- Al8P3NAs4 [R3m]: revPBE mean atomic volume 21.0 Å^3/atom